When Fe₇Co₅PtNi [P4mm] (at 20 GPa) is calculated with DFT-PBEsol, the V/N is 10.5 Å³/atom.